Computed values

PBEsol predicts that Si substituting for Al in ZnCrAlS4 (Imma) (1 in 4) has a substitution energy of 1.66 eV.

BEEF-vdW predicts that Br at the I position (site 2 of 2) in orthorhombic InSnI3 (Cmcm, no. 63) (site fraction 1/18) (remark: doubtful: it includes the strain energy of another functional's geometry) has a substitution energy of -0.33 eV.